Relaxed structures from a DFT study of these cases, among others:
- an antiparallel bilayer of CdCl2 on HfSe2 in AbC AcB stacking; sites lettered from the bottom, anions in capitals, strained to a common lattice
- an antiparallel bilayer of CdCl2 on HfSe2 in AbC BaC stacking; sites lettered from the bottom, anions in capitals, strained to a common lattice
- an antiparallel bilayer of CdCl2 on HfSe2 midway between AbC AcB and AbC BaC stacking; sites lettered from the bottom, anions in capitals, strained to a common lattice
- an antiparallel bilayer of CdCl2 on HfSe2 in AbC CbA stacking; sites lettered from the bottom, anions in capitals, strained to a common lattice
- an antiparallel bilayer of CdCl2 on HfSe2 sliding from AbC AcB to AbC BaC stacking; sites lettered from the bottom, anions in capitals, strained to a common lattice
- an antiparallel bilayer of CdCl2 on HfSe2 with its upper layer shifted 1/6 of the cell's long diagonal from AbC CbA stacking; sites lettered from the bottom, anions in capitals, strained to a common lattice
- an antiparallel bilayer of CdCl2 on HfSe2 with its upper layer shifted 5/12 of the cell's long diagonal from AbC CbA stacking; sites lettered from the bottom, anions in capitals, strained to a common lattice
- an antiparallel bilayer of CdCl2 on HfSe2 with its upper layer shifted 7/12 of the cell's long diagonal from AbC CbA stacking; sites lettered from the bottom, anions in capitals, strained to a common lattice

They can include metastable forms, forms that only their symmetry keeps from distorting, and reference structures, such as a clean host or a free molecule. Many lattices were held, and may come from another functional.

A free-standing sheet (1 Cd, 2 Cl, 1 Hf and 2 Se atoms), relaxed in r2SCAN+rVV10:
6
Lattice="3.2638 -1.8844 0 3.2638 1.8844 0 0 0 24" pbc="T T F"
Se 0 0 7.117
Hf 2.176 0 8.667
Se 4.352 0 10.216
Cl 4.352 0 13.934
Cd 2.176 0 15.408
Cl 0 0 16.883

A free-standing sheet (1 Cd, 2 Cl, 1 Hf and 2 Se atoms), relaxed in r2SCAN+rVV10 with the layers' lateral shift held:
6
Lattice="3.2638 -1.8844 0 3.2638 1.8844 0 0 0 24" pbc="T T F"
Se 0.001 0 7.246
Hf 2.178 0 8.796
Se 4.349 0 10.345
Cl 5.451 0 13.805
Cd 3.261 0 15.279
Cl 1.079 0 16.754

A free-standing sheet (1 Cd, 2 Cl, 1 Hf and 2 Se atoms), relaxed in r2SCAN+rVV10:
6
Lattice="3.2638 -1.8844 0 3.2638 1.8844 0 0 0 24" pbc="T T F"
Se 0 0 7.429
Hf 2.176 0 8.979
Se 4.352 0 10.528
Cl 0 0 13.624
Cd 4.352 0 15.096
Cl 2.176 0 16.571

A free-standing sheet (1 Cd, 2 Cl, 1 Hf and 2 Se atoms), relaxed in r2SCAN+rVV10 with the layers' lateral shift held:
6
Lattice="3.2638 -1.8844 0 3.2638 1.8844 0 0 0 24" pbc="T T F"
Se 6.527 0 7.394
Hf 2.175 0 8.944
Se 4.354 0 10.493
Cl 0.54 0 13.659
Cd 4.897 0 15.131
Cl 2.723 0 16.605

A free-standing sheet (1 Cd, 2 Cl, 1 Hf and 2 Se atoms), relaxed in r2SCAN+rVV10 with the layers' lateral shift held:
6
Lattice="3.2638 -1.8844 0 3.2638 1.8844 0 0 0 24" pbc="T T F"
Se 0 0 7.364
Hf 2.176 0 8.914
Se 4.352 0 10.463
Cl 1.089 0 13.688
Cd 5.439 0 15.161
Cl 3.263 0 16.635

A free-standing sheet (1 Cd, 2 Cl, 1 Hf and 2 Se atoms), relaxed in r2SCAN+rVV10 with the layers' lateral shift held:
6
Lattice="3.2638 -1.8844 0 3.2638 1.8844 0 0 0 24" pbc="T T F"
Se 0 0 7.375
Hf 2.177 0 8.925
Se 4.351 0 10.474
Cl 1.637 0 13.677
Cd 5.982 0 15.15
Cl 3.804 0 16.625

A free-standing sheet (1 Cd, 2 Cl, 1 Hf and 2 Se atoms), relaxed in r2SCAN+rVV10:
6
Lattice="3.2638 -1.8844 0 3.2638 1.8844 0 0 0 24" pbc="T T F"
Se 0 0 7.399
Hf 2.176 0 8.949
Se 4.352 0 10.498
Cl 2.176 0 13.653
Cd 0 0 15.126
Cl 4.352 0 16.601

A free-standing sheet (1 Cd, 2 Cl, 1 Hf and 2 Se atoms), relaxed in r2SCAN+rVV10 with the layers' lateral shift held:
6
Lattice="3.2638 -1.8844 0 3.2638 1.8844 0 0 0 24" pbc="T T F"
Se 6.527 0 7.241
Hf 2.174 0 8.791
Se 4.355 0 10.34
Cl 3.252 0 13.811
Cd 1.091 0 15.284
Cl 5.448 0 16.759

A free-standing sheet (1 Cd, 2 Cl, 1 Hf and 2 Se atoms), relaxed in rev-vdW-DF2:
6
Lattice="3.2611 -1.8828 0 3.2611 1.8828 0 0 0 24" pbc="T T F"
Se 0 0 7.118
Hf 2.174 0 8.686
Se 4.348 0 10.253
Cl 4.348 0 13.894
Cd 2.174 0 15.389
Cl 0 0 16.883

A free-standing sheet (1 Cd, 2 Cl, 1 Hf and 2 Se atoms), relaxed in rev-vdW-DF2 with the layers' lateral shift held:
6
Lattice="3.2611 -1.8828 0 3.2611 1.8828 0 0 0 24" pbc="T T F"
Se 0.001 0 7.234
Hf 2.177 0 8.802
Se 4.345 0 10.37
Cl 5.448 0 13.778
Cd 3.258 0 15.273
Cl 1.077 0 16.767

A free-standing sheet (1 Cd, 2 Cl, 1 Hf and 2 Se atoms), relaxed in rev-vdW-DF2:
6
Lattice="3.2611 -1.8828 0 3.2611 1.8828 0 0 0 24" pbc="T T F"
Se 0 0 7.409
Hf 2.174 0 8.977
Se 4.348 0 10.545
Cl 0 0 13.604
Cd 4.348 0 15.097
Cl 2.174 0 16.591

A free-standing sheet (1 Cd, 2 Cl, 1 Hf and 2 Se atoms), relaxed in rev-vdW-DF2 with the layers' lateral shift held:
6
Lattice="3.2611 -1.8828 0 3.2611 1.8828 0 0 0 24" pbc="T T F"
Se 6.521 0 7.378
Hf 2.174 0 8.947
Se 4.35 0 10.515
Cl 0.54 0 13.634
Cd 4.892 0 15.127
Cl 2.72 0 16.621

A free-standing sheet (1 Cd, 2 Cl, 1 Hf and 2 Se atoms), relaxed in rev-vdW-DF2 with the layers' lateral shift held:
6
Lattice="3.2611 -1.8828 0 3.2611 1.8828 0 0 0 24" pbc="T T F"
Se 0 0 7.348
Hf 2.174 0 8.916
Se 4.348 0 10.484
Cl 1.088 0 13.665
Cd 5.435 0 15.158
Cl 3.261 0 16.652

A free-standing sheet (1 Cd, 2 Cl, 1 Hf and 2 Se atoms), relaxed in rev-vdW-DF2 with the layers' lateral shift held:
6
Lattice="3.2611 -1.8828 0 3.2611 1.8828 0 0 0 24" pbc="T T F"
Se 0 0 7.361
Hf 2.175 0 8.929
Se 4.347 0 10.498
Cl 1.635 0 13.651
Cd 5.977 0 15.145
Cl 3.801 0 16.639

A free-standing sheet (1 Cd, 2 Cl, 1 Hf and 2 Se atoms), relaxed in rev-vdW-DF2:
6
Lattice="3.2611 -1.8828 0 3.2611 1.8828 0 0 0 24" pbc="T T F"
Se 0 0 7.383
Hf 2.174 0 8.951
Se 4.348 0 10.52
Cl 2.174 0 13.629
Cd 0 0 15.123
Cl 4.348 0 16.617

A free-standing sheet (1 Cd, 2 Cl, 1 Hf and 2 Se atoms), relaxed in rev-vdW-DF2 with the layers' lateral shift held:
6
Lattice="3.2611 -1.8828 0 3.2611 1.8828 0 0 0 24" pbc="T T F"
Se 6.521 0 7.23
Hf 2.172 0 8.798
Se 4.351 0 10.366
Cl 3.248 0 13.782
Cd 1.09 0 15.277
Cl 5.445 0 16.771

A free-standing sheet (1 Cd, 2 Cl, 1 Hf and 2 Se atoms), relaxed in optB86b-vdW:
6
Lattice="3.254 -1.8787 0 3.254 1.8787 0 0 0 24" pbc="T T F"
Se 0 0 7.117
Hf 2.169 0 8.688
Se 4.339 0 10.259
Cl 4.339 0 13.89
Cd 2.169 0 15.387
Cl 0 0 16.884

A free-standing sheet (1 Cd, 2 Cl, 1 Hf and 2 Se atoms), relaxed in optB86b-vdW with the layers' lateral shift held:
6
Lattice="3.254 -1.8787 0 3.254 1.8787 0 0 0 24" pbc="T T F"
Se 0.001 0 7.23
Hf 2.172 0 8.802
Se 4.335 0 10.373
Cl 5.437 0 13.777
Cd 3.251 0 15.274
Cl 1.075 0 16.77

A free-standing sheet (1 Cd, 2 Cl, 1 Hf and 2 Se atoms), relaxed in optB86b-vdW:
6
Lattice="3.254 -1.8787 0 3.254 1.8787 0 0 0 24" pbc="T T F"
Se 0 0 7.402
Hf 2.169 0 8.974
Se 4.339 0 10.545
Cl 0 0 13.606
Cd 4.339 0 15.101
Cl 2.169 0 16.597

A free-standing sheet (1 Cd, 2 Cl, 1 Hf and 2 Se atoms), relaxed in optB86b-vdW with the layers' lateral shift held:
6
Lattice="3.254 -1.8787 0 3.254 1.8787 0 0 0 24" pbc="T T F"
Se 6.507 0 7.373
Hf 2.169 0 8.945
Se 4.341 0 10.515
Cl 0.539 0 13.635
Cd 4.882 0 15.131
Cl 2.715 0 16.627

A free-standing sheet (1 Cd, 2 Cl, 1 Hf and 2 Se atoms), relaxed in optB86b-vdW with the layers' lateral shift held:
6
Lattice="3.254 -1.8787 0 3.254 1.8787 0 0 0 24" pbc="T T F"
Se 0 0 7.342
Hf 2.169 0 8.913
Se 4.339 0 10.485
Cl 1.085 0 13.666
Cd 5.423 0 15.162
Cl 3.254 0 16.659

A free-standing sheet (1 Cd, 2 Cl, 1 Hf and 2 Se atoms), relaxed in optB86b-vdW with the layers' lateral shift held:
6
Lattice="3.254 -1.8787 0 3.254 1.8787 0 0 0 24" pbc="T T F"
Se 0 0 7.355
Hf 2.17 0 8.927
Se 4.337 0 10.498
Cl 1.632 0 13.652
Cd 5.965 0 15.148
Cl 3.793 0 16.645

A free-standing sheet (1 Cd, 2 Cl, 1 Hf and 2 Se atoms), relaxed in optB86b-vdW:
6
Lattice="3.254 -1.8787 0 3.254 1.8787 0 0 0 24" pbc="T T F"
Se 0 0 7.378
Hf 2.169 0 8.949
Se 4.339 0 10.521
Cl 2.169 0 13.63
Cd 0 0 15.126
Cl 4.339 0 16.622

A free-standing sheet (1 Cd, 2 Cl, 1 Hf and 2 Se atoms), relaxed in optB86b-vdW with the layers' lateral shift held:
6
Lattice="3.254 -1.8787 0 3.254 1.8787 0 0 0 24" pbc="T T F"
Se 6.507 0 7.227
Hf 2.167 0 8.798
Se 4.342 0 10.37
Cl 3.24 0 13.78
Cd 1.088 0 15.277
Cl 5.434 0 16.774

A free-standing sheet (1 Cd, 2 Cl, 1 Hf and 2 Se atoms), relaxed in LDA:
6
Lattice="3.2027 -1.8491 0 3.2027 1.8491 0 0 0 24" pbc="T T F"
Se 0 0 7.206
Hf 2.135 0 8.761
Se 4.27 0 10.317
Cl 4.27 0 13.877
Cd 2.135 0 15.337
Cl 0 0 16.795

A free-standing sheet (1 Cd, 2 Cl, 1 Hf and 2 Se atoms), relaxed in LDA with the layers' lateral shift held:
6
Lattice="3.2027 -1.8491 0 3.2027 1.8491 0 0 0 24" pbc="T T F"
Se 0.001 0 7.331
Hf 2.137 0 8.886
Se 4.268 0 10.442
Cl 5.345 0 13.752
Cd 3.201 0 15.212
Cl 1.062 0 16.67

A free-standing sheet (1 Cd, 2 Cl, 1 Hf and 2 Se atoms), relaxed in LDA:
6
Lattice="3.2027 -1.8491 0 3.2027 1.8491 0 0 0 24" pbc="T T F"
Se 0 0 7.523
Hf 2.135 0 9.079
Se 4.27 0 10.636
Cl 0 0 13.559
Cd 4.27 0 15.019
Cl 2.135 0 16.477

A free-standing sheet (1 Cd, 2 Cl, 1 Hf and 2 Se atoms), relaxed in LDA with the layers' lateral shift held:
6
Lattice="3.2027 -1.8491 0 3.2027 1.8491 0 0 0 24" pbc="T T F"
Se 6.405 0 7.488
Hf 2.135 0 9.043
Se 4.271 0 10.6
Cl 0.53 0 13.595
Cd 4.805 0 15.055
Cl 2.672 0 16.513

A free-standing sheet (1 Cd, 2 Cl, 1 Hf and 2 Se atoms), relaxed in LDA with the layers' lateral shift held:
6
Lattice="3.2027 -1.8491 0 3.2027 1.8491 0 0 0 24" pbc="T T F"
Se 0 0 7.449
Hf 2.135 0 9.005
Se 4.27 0 10.561
Cl 1.068 0 13.633
Cd 5.338 0 15.093
Cl 3.202 0 16.551

A free-standing sheet (1 Cd, 2 Cl, 1 Hf and 2 Se atoms), relaxed in LDA with the layers' lateral shift held:
6
Lattice="3.2027 -1.8491 0 3.2027 1.8491 0 0 0 24" pbc="T T F"
Se 0 0 7.462
Hf 2.136 0 9.017
Se 4.269 0 10.574
Cl 1.605 0 13.621
Cd 5.871 0 15.081
Cl 3.734 0 16.539

A free-standing sheet (1 Cd, 2 Cl, 1 Hf and 2 Se atoms), relaxed in LDA:
6
Lattice="3.2027 -1.8491 0 3.2027 1.8491 0 0 0 24" pbc="T T F"
Se 0 0 7.487
Hf 2.135 0 9.042
Se 4.27 0 10.6
Cl 2.135 0 13.595
Cd 0 0 15.056
Cl 4.27 0 16.514

A free-standing sheet (1 Cd, 2 Cl, 1 Hf and 2 Se atoms), relaxed in LDA with the layers' lateral shift held:
6
Lattice="3.2027 -1.8491 0 3.2027 1.8491 0 0 0 24" pbc="T T F"
Se 0 0 7.324
Hf 2.134 0 8.88
Se 4.272 0 10.435
Cl 3.195 0 13.758
Cd 1.069 0 15.219
Cl 5.344 0 16.677

A free-standing sheet (1 Cd, 2 Cl, 1 Hf and 2 Se atoms), relaxed in r2SCAN+rVV10 with the layers' lateral shift held:
6
Lattice="3.2638 -1.8844 0 3.2638 1.8844 0 0 0 24" pbc="T T F"
Se 3.264 1.882 7.314
Hf 2.176 -0.002 8.864
Se 4.352 0.004 10.413
Cl 1.089 0.462 13.738
Cd 5.439 0.473 15.211
Cl 3.263 0.478 16.686
